HSE06 gives C on O's site next to Hf on Zr's site in monoclinic ZrO2 [P21/c] (charge +3, spin 1/2, on the O site with 3 Zr at a mean 2.09 Å, about C1 symmetry, nucleus: Zr with 7 O at 2.09 to 2.23 Å, 2.92 Å from the atom with the most spin) (remark: the isotropic part lacks core polarization) an anisotropic component (A∥ − A_iso)/2 of the ⁹¹Zr hyperfine tensor of -1.84 MHz. PBEsol on HSE06 geometries predicts that W on Hf's site in HfZrO4 [Pc] (polar orthorhombic phase, Hf and Zr in alternate (001) planes, charge -2, spin 1, about C1 symmetry, nucleus: Zr with 7 O at 2.06 to 2.33 Å and 1 W at 2.87 Å, 2.87 Å from the atom with the most spin) (remark: hardly checked against measurements for such a metal; this charge is never the stable one; the isotropic part lacks core polarization) has an anisotropic component (A∥ − A_iso)/2 of the ⁹¹Zr hyperfine tensor of 0.96 MHz. DD-PBE0 on HSE06 geometries gives the v_O-v_O complex in zircon-type ZrSiO4 (charge +1, spin 1/2, about C2v symmetry, nucleus: Zr with 6 O at 2.11 to 2.23 Å, 2.95 Å from the atom with the most spin) (remark: hardly checked against measurements for such a metal; the orbital term is left out, and may be large; the isotropic part lacks core polarization) an anisotropic component (A∥ − A_iso)/2 of the ⁹¹Zr hyperfine tensor of -4.31 MHz.